With r2SCAN, we obtain for Ti4InSiN2 (space group P-6m2) a formation enthalpy of -1.25 eV per atom. Calculations on NiZn2Si2 (space group C2/m, No. 12) with r2SCAN yield a nearest-neighbour Ni–Si distance of 2.31 Å, a nearest-neighbour Ni–Zn distance of 2.45 Å and a nearest-neighbour Zn–Si distance of 2.46 Å. Calculations on Nb4VGe3 (space group I4/mcm, No. 140) with r2SCAN yield an electronic DOS at the Fermi energy of 0.34 per eV per atom. Calculations on Cr2CoPt8 (space group C2/m, No. 12) with r2SCAN yield an average Bader volume per Cr atom of 9.6 Å^3, an average Bader volume per Co atom of 10.0 Å^3 and an average Bader volume per Pt atom of 16.6 Å^3. Calculations on MnFeI4 (space group P-42c, No. 112) with r2SCAN+U+rVV10 yield a Mn-site Vzz of -0.36 ×10²¹ V/m², an EFG asymmetry parameter η at the Mn site of 0.96, a magnitude of CQ(Mn) of 2.84 MHz, a frequency of the uppermost Mn NQR line of 0.758 MHz, a Fe-site Vzz of 19.6 ×10²¹ V/m² and an EFG asymmetry parameter η at the Fe site of 0.00. Calculations on FeNi6Cu (space group P4/mmm) with r2SCAN (remark: metallic, and in good metals electrons carry most of the heat) yield a bulk modulus divided by modulus of rigidity of 2.18, a longitudinal wave velocity of 6.08 km/s, a transverse acoustic velocity of 3.24 km/s, a vm of 3.62 km/s, a Debye characteristic temperature of 489 K and a minimum phonon thermal conductivity of 1.4 W/m-K. With r2SCAN, we obtain for Mn2Pd2Au (space group C2/m, No. 12) a formation enthalpy of -0.42 eV per atom. Calculations on ZrPdAl2 (space group P4/mmm, No. 123) with r2SCAN yield a theoretical bandgap energy of 0.00 eV. With r2SCAN+rVV10, we obtain for Cs2KScAt6 (space group Fm-3m) a me* of 2.60 m_e. Calculations on YCo2Si (space group Cmcm, No. 63) with r2SCAN yield a modulus of elasticity in shear of 71.9 GPa, an E of 183 GPa, a Poisson's ratio (μ) of 0.27, a mass per unit volume of 6.32 g/cm³, a bulk modulus of elasticity of 133 GPa and a universal anisotropy index A^U of 0.14. With r2SCAN, we obtain for BiCuRuO5 (space group C2/c, No. 15) a N(EF) including spin-orbit coupling of 0.06 per eV per atom. Calculations on K2Pb2Te2S (space group C2/m, No. 12) with r2SCAN+rVV10 shifted to the HSE06 gap yield a theoretical absorption onset relative to the band gap of 0.38 eV, a direct-transition absorption onset at α = 10 × 10⁴ cm⁻¹ of 2.07 eV, a direct-transition absorption coefficient α(589 nm) of 16 per μm and a photovoltaic efficiency limit of a 0.5 μm film from direct optical transitions of 21.6 %. With r2SCAN+rVV10, we obtain for ordered Cs1.5Na0.5AuAs (space group Pm, No. 6) an electron effective mass along [010] of 0.30 m_e, a conduction-band effective mass at 8° from [10−1] of 0.60 m_e and a conduction-band effective mass at 7° from [101] of 0.88 m_e. With r2SCAN+rVV10, we obtain for plutonium ditelluride (space group P4/nmm, No. 129) an interband part of Im ε(ω) at a photon energy of 0.5 eV of 26, an interband part of Im ε(ω) at a photon energy of 0.75 eV of 12, an interband part of Im ε(ω) at a photon energy of 1 eV of 12, an interband part of Im ε(ω) at a photon energy of 1.25 eV of 11, an interband part of Im ε(ω) at a photon energy of 1.5 eV of 8.1 and an interband part of Im ε(ω) at a photon energy of 2 eV of 5.4. With r2SCAN, we obtain for CaAgIn3 (space group P21/m, No. 11) a nearest-neighbour Ag–In distance of 2.78 Å and a nearest-neighbour Ca–Ag distance of 3.28 Å. Calculations on Sc6Ni2Ga (space group Immm) with r2SCAN yield an average Bader charge of Sc of 1.13 e, an average Bader charge of Ni of -2.17 e and an average Bader charge of Ga of -2.42 e. With r2SCAN, we obtain for LaRhAs2 (space group R-3m, No. 166) a formation enthalpy of -1.11 eV per atom. Calculations on K2CeAu2Se4 (space group C2/m) with r2SCAN+rVV10 yield an E_hull of 57 meV/atom, an atomisation energy per atom of 3.88 eV per atom, a mass per unit volume of 6.57 g/cm³ and a formation energy with SOC of -1.144 eV per atom. Calculations on LaCu2Ga (space group R-3m) with r2SCAN yield a spectral width of the hyperbolic regime of 0.00 eV and a ⟨ε2^inter⟩ (800–2500 nm) of 33. Calculations on LaPd2Pt3 (space group P6/mmm, No. 191) with r2SCAN yield a volume-normalized absorption cross section of a small nanosphere in water (400–700 nm) of 14 μm²/μm³ and a volume-normalized absorption cross section of a small nanosphere in water (700–1350 nm) of 4.3 μm²/μm³. With r2SCAN+rVV10, we obtain for CsLiCuBr4 (space group P-1, No. 2) an E_hull of 46 meV/atom, an atomisation energy per atom of 3.03 eV per atom and a mass per unit volume of 4.16 g/cm³. Calculations on MgZr2Ga2 (space group P4/mbm, No. 127) with r2SCAN yield a Mg-site Vzz of 0.41 ×10²¹ V/m², an EFG asymmetry parameter η at the Mg site of 0.00, a magnitude of CQ(Mg) of 1.96 MHz, a frequency of the uppermost Mg NQR line of 0.588 MHz, a Zr-site Vzz of 6.97 ×10²¹ V/m² and an EFG asymmetry parameter η at the Zr site of 0.54. Calculations on cesium hydrogen sulfate (space group P21/c, No. 14) with r2SCAN yield a density-of-states mass of conduction electrons of 0.50 m_e, an effective density of states in the conduction band at 300 K of 8.8e+18 per cm³, an energy difference between the first and second conduction bands of 1.35 eV, a hole eff. mass of 41 m_e, a valence-band density-of-states effective mass of 21 m_e and an effective density of states in the valence band at 300 K of 2.3e+21 per cm³. Calculations on MgVBO4 (space group Cmcm) with r2SCAN+U yield a slope of Eg versus pressure of -3.3 meV/GPa, a theoretical band-gap deformation potential dE_g/d ln V of 0.69 eV, a theoretical direct-gap volume deformation potential aV of 0.76 eV, a d ln M/d ln V of 0.23 and a bulk modulus of elasticity of 209 GPa.